Task: estimate the PET-OMat-S (machine-learned potential) result for CaIn2As2 [#194].
Answer: bulk modulus K 44 GPa

Task: estimate the PET-MAD-S 1.6 (machine-learned potential) result for MgSnCl6 [#149].
Answer: bulk modulus K 38 GPa

Q: What does SevenNet-0 (machine-learned potential) give for Sc2Ta2BC2 [#1]?
A: The bulk modulus K is 136 GPa.

Q: What does SOGGA give for HgInPTe [#160]?
A: The bulk modulus K is 54 GPa.

Task: estimate the MACE-MPA-0 (machine-learned potential) result for YSc2Se3 [#164].
Answer: bulk modulus K 72 GPa

Task: estimate the GGA-PBEsol result for Rb2CuRhF6 [Fm-3m].
Answer: bulk modulus K 76 GPa

Q: What does CHGNet 0.3.0 (machine-learned potential) give for FeAlO4 [I41md]?
A: The bulk modulus K is 128 GPa.

Q: What does HSE06 hybrid DFT give for NbPt2Ni [#139]?
A: The bulk modulus K is 270 GPa.

Q: What does MACE-MPA-0 (machine-learned potential) give for Pt2Pd2GeSi3 [Pm]?
A: The bulk modulus K is 156 GPa.

Task: estimate the MACE-MPA-0 (machine-learned potential) result for trimanganese silicide [#194] (remark: not the ground state).
Answer: bulk modulus K 154 GPa

Q: What does PET-OMat-S (machine-learned potential) give for Hf3PdCoAgAl3 [#174]?
A: The bulk modulus K is 126 GPa.

Q: What does SevenNet-l3i5 (machine-learned potential) give for BaRuO4 [#141]?
A: The bulk modulus K is 46 GPa.

Task: estimate the r2SCAN meta-GGA result for NaAg3HfTe4 [P-43m].
Answer: bulk modulus K 29 GPa

Task: estimate the MACE-MPA-0 (machine-learned potential) result for Zr2CdN [#63].
Answer: bulk modulus K 124 GPa

Task: estimate the SevenNet-0 (machine-learned potential) result for Pb2HgSTe2 [#139].
Answer: bulk modulus K 20 GPa

Q: What does PET-OMat-S (machine-learned potential) give for ZrVCu2Si4 [#99]?
A: The bulk modulus K is 137 GPa.